DFT results

Formula, Method, net change in energy since the start [eV]
"Si: silicon with 2 O and 1 S added, and 1 Si removed, in charge state +2, structure 280280", r²SCAN, -0.79
"HfO2: the (−111) surface of monoclinic HfO2 with 3 F, 1 O and 2 H added, structure 58b3e0", PBEsol, -0.78